Computed values

Eu3 Hg1 S1 Te3 (R3m, rhombohedral), +1% biaxial strain in the (11-20) plane / r²SCAN / net magnetic moment: 2.6 μB per atom
Rb2MnFeC6N6 (Fm-3m), +1% uniaxial strain along [111], other dimensions held / HSE06 / net magnetic moment: 0.1 μB per atom